We ran rev-vdW-DF2 on an isolated sheet of TiPt3TeSe7 (#8) (2L) (remark: doubtful) and found that its VBM depth below vacuum is 5.5 eV. When a (100)-oriented silver thioarsenate surface (#121) (14.1 Å thick film) is calculated with HSE06 hybrid DFT, the VBM depth below vacuum is 6.6 eV. When a neutral calcium vacancy defect (Vac_Ca) in a sheet of MnCa2Br6 (27 atoms/cell) is calculated with HSE06 hybrid DFT, the VBM depth below vacuum is 7.8 eV. When the (101) surface of BaMgPF (P4/nmm) (7.8 Å film) is calculated with r2SCAN meta-GGA, the VBM depth below vacuum is 4.5 eV. We ran optB86b-vdW on an isolated sheet of Mg2SeI2 (#164) (3L) and found that its VBM depth below vacuum is 6.2 eV. When a (11-20) thin film of ScYRb2S4 (thickness ~8 Å, Na replacing the outermost Rb atoms) is calculated with MS0, the VBM depth below vacuum is 4.6 eV. When a (010)-oriented ordered Mg0.5Zn0.5Se surface (#26) (14.2 Å thick film) is calculated with r2SCAN meta-GGA, the VBM depth below vacuum is 6.1 eV. When a sheet of GaAlS3 is calculated with DFT-LDA, the VBM depth below vacuum is 6.7 eV.